ScGe2TaO6 (Fm-3m) (at 4.5 GPa) was studied in TPSS, where its mean electron effective mass equals 0.27 m_e.
Within rVV10, HfGeTa2O8 (Pmm2) is found to have a mean electron effective mass of 0.82 m_e.
SiO2 (Pna2_1) (uniaxial [001] strain of +2.4%) was studied in PBE+D3(BJ), where its mean electron effective mass equals 0.54 m_e. In experiments on SiO2 (amorphous), the electron mass is 0.5 m_e (film, tunnelling effective mass, thermally grown thin oxide, Fowler-Nordheim tunnelling).
Ti2SnO6 (C222) was studied in DFT-PBE (remark: doubtful), where its mean electron effective mass equals 1.65 m_e.
CuGaSiO4 (Cc) ((001) plane strained biaxially by +3%) was studied in DFT (r2SCAN), where its mean electron effective mass equals 1.10 m_e.
HfZrGe2O8 (I-4) (-0.5% uniaxial strain along [110]) was studied in DFT-PBE (remark: doubtful), where its mean electron effective mass equals 0.81 m_e.
Within WC, ScInO3 (R3c) (in the unit cell of ScBiO3) is found to have a mean electron effective mass of 0.36 m_e.
Within mBJ, 24R-SiC (R3m) (+3% biaxial strain in the (0001) plane) is found to have a mean electron effective mass of 0.45 m_e. When unstrained SiC (phase not stated) is measured, the electron mass is 0.6 m_e (mean value).
HgZn7Te8 (Pm) was studied in DFT-PBEsol, where its mean electron effective mass equals 0.07 m_e.
Within DFT-PBE, Zn4SSeTe2 (P3m1) is found to have a mean electron effective mass of 0.09 m_e.
K2Na2H4SeS3 (Cm) (+4.5% [100]/[010] shear strain) was studied in DFT-PBE, where its mean electron effective mass equals 0.36 m_e.
Within SCAN, Pb2GaNbO6 (P4/mmm) (remark: doubtful) is found to have a mean electron effective mass of 0.43 m_e.